Computed values

Compound & Symmetry & System & Functional & Work function [eV] \\
\hline
Hf$_4$GeC$_2$P & No. 187 & (11$\bar{2}$0) facet, 6.6 Å film & r2SCAN & 3.41 \\